Computed values

compound  space group  theory  result
Pd4GeSi3  P21/m  PBEsol  mean distance from the Pd site to its 10 nearest neighbours 2.671 Å
Sn2CGe  P3m1  MACE-MPA-0 (machine-learned potential)  volume 22.2 Å³/atom